Computed values

According to HSE06, the Cr(V) defect in VP2O7 (P21) (1 out of 4) has a calculated HOMO-LUMO energy gap ΔE_HL of 2.024 eV, a total spin magnetic moment of the cell of 5 μB and a largest single-site spin moment (m_max) of 2.582 μB.